Crystal	Space group	System	Method	Remark	Result
AgCuIn4	#66	neutral interstitial copper, 36-atom supercell, referenced to the pure elements	PET-OMAD-S (machine-learned potential)	-	defect formation energy 0.68 eV
YbIr	Pm-3m	-	PBEsol	-	energy of formation -0.41 eV per atom
Al4ScY3	#123	(110) facet, 7.4 Å thick film	PET-OMat-S (machine-learned potential)	-	surface energy 1.13 J/m²
AlCaPt	#57	(010) facet, 11.3 Å thick film	rev-vdW-DF2	-	work function 3.58 eV
rock-salt InAs	Fm-3m	Ni substituting for In, 1 in 16	PBEsol	-	density of states within about 0.4 eV of the Fermi level 0.502 states/eV per atom
PtSTe3Ti	#156	-	r²SCAN+rVV10	-	density of states within about 0.4 eV of the Fermi level 0.522 states/eV per atom; spin polarisation near the Fermi level 29.84 %; largest spin moment on one atom 0.230 μB
As2Ga5PSb2	#119	(100) facet, 8.2 Å thick film	HSE06	-	ionization potential 5.04 eV
Hg5Zn3Te8	P1	Cd substituting for Zn (site 2 of 3), 1 in 6	HSE06	-	computed widest gap near the Fermi level 0.563 eV; computed gap between filled and empty levels 0.563 eV
Cr3Pt5	#65	-	PBEsol+SOC	-	net moment 1.14 μB per atom
As3Ca2Pd6	#157	-	BEEF-vdW	-	density of states within about 0.4 eV of the Fermi level 0.368 states/eV per atom
BIn4Sb5	#8	neutral oxygen at an interstitial site, 30-atom simulation cell	r²SCAN	-	largest shift of a host atom 0.952 Å
perovskite gadolinium chromite	-	substitutional nitrogen on the oxygen site (4-fold site), sublattice concentration 1/24	PBEsol	not the ground state	lattice constant a 5.518 Å; lattice constant b 7.543 Å; lattice constant c 5.262 Å; mean distance from the doped site to its 2 nearest neighbours 1.853 Å; change in volume per atom -0.272 %
Hg3STe2	#44	(010) facet, 6.7 Å thick film	HSEsol	-	electron affinity 4.09 eV
AsLaRu2Si	#107	(100) facet, 8.4 Å thick film	r²SCAN+SOC	-	computed band gap 0.00 eV
AlLa2Si	#26	neutral aluminum antisite on the lanthanum site (7-fold site), 32-atom simulation cell	HSE06	-	density of states within about 0.4 eV of the Fermi level 0.631 states/eV per atom
AsCsP2Zn4	#123	neutral vacant phosphorus site, 32-atom simulation cell	r²SCAN	doubtful	net spin moment of the cell 1 μB
CoGeTi	#62	-	HSE06	-	density of states within about 0.4 eV of the Fermi level 0.488 states/eV per atom
C4Hf2TaV	#166	substitutional niobium on the hafnium site, sublattice concentration 1/8	optB88-vdW	-	density of states within about 0.4 eV of the Fermi level 0.351 states/eV per atom
lithium cadmium borate (LiCdBO3)	#2	(001) facet, 11.0 Å thick film	r²SCAN+D4	-	ionization potential 6.18 eV
MgRu2Sn2	#127	(100) facet, 11.2 Å thick film	MACE-MPA-0 (machine-learned potential)	-	surface energy 1.37 J/m²
Tl2RuCl2Br4	C2/m	(110) surface, 17.0 Å film	r²SCAN	-	electron affinity 5.96 eV
Cr2S4Zr	-	(001) film, around 11 Å in thickness, indices relative to the ordered structure's axes, outermost S exchanged for O	HSE06	-	density of states within about 0.2 eV of the Fermi level 0.156 states/eV per atom; spin polarisation near the Fermi level -41.54 %; largest spin moment on one atom 3.242 μB
HgZn7S8	P3m1	neutral Hg-on-Zn antisite (site 4 of 7), 48-atom cell	r²SCAN	-	computed widest gap near the Fermi level 1.425 eV; computed gap between filled and empty levels 1.425 eV
In7GaSe8	-	neutral Se-on-In antisite (site 1 of 3) in a sheet, 32-atom cell, from the pure elements	MACE-MPA-0 (machine-learned potential)	-	defect formation energy 1.90 eV